First-principles data

Formula & Symmetry & System & Functional & Remark & Result \\
\hline
FrNa$_2$LiCu$_2$P$_2$ & #12 & - & BEEF-vdW & - & directional harmonic mean hole mass ⟨1/m$_h$*⟩⁻¹ 0.581 m_0 \\
scheelite-type LiBiF$_4$ & - & (1 0 1) slab, d$_{slab}$ = 14.3 Å & HSE03 & - & calculated band gap E$_g$ 6.09 eV \\
MgHg2Hf3Ti3Ag3 & Cmm2 & - & MACE-MPA-0 (machine-learned potential) & - & transverse wave speed c$_T$ in a polycrystalline solid 1.866 km/s; θ$_D$ from elastic constants 230.7 K \\
Ta$_3$Zn$_2$N & #213 & (0 0 1) slab, d$_{slab}$ = 6.9 Å & GAM & doubtful: it includes the strain energy of another functional's geometry & surface energy per unit area 2.99 J m-2 \\
Na$_2$TiO$_3$ & #15 & (0 0 1) slab, d$_{slab}$ = 10.0 Å & PBEsol+U & doubtful: it includes the strain energy of another functional's geometry & surface energy per unit area 1.08 J m-2 \\
ZrNb$_2$C$_3$ & #71 & (0 1 0) slab, d$_{slab}$ = 4.5 Å & PET-OMAD-S (machine-learned potential) & - & surface energy per unit area 1.68 J m-2 \\
Ba$_2$CaMoO$_6$ & #12 & (0 1 0) slab, d$_{slab}$ = 11.7 Å & DFT (PBEsol) & - & ionization energy 5.09 eV \\
calcite-type indium(III) borate & #167 & - & DFT-LDA & - & directional harmonic mean hole mass ⟨1/m$_h$*⟩⁻¹ 1.518 m_0 \\